First-principles data

Crystal; Space group; Case; Functional; Result
BrCl₂Cs₃; #71; -3.6% uniaxial strain along [100]; HSE06; calculated smallest direct gap 5.833 eV
Cu₃In₂O₆Sc; #12; -; MACE-MPA-0 (machine-learned potential); volume 14.0 Å³/atom